With HSE, we obtain for Sr3TiGeO7 [I4mm] a volume of 12.5 A^3/atom.
Calculations on Mn2Pb [P-62m, #189] with GGA-PBEsol yield a calculated density of 10.24 g cm⁻³, a nearest-neighbor distance averaged over all atoms of 2.707 Å, a lattice parameter a of 7.455 Å, a length of lattice vector c of 3.203 Å and a mean distance d_avg of the 9 nearest atoms from the Pb site of 2.763 Å.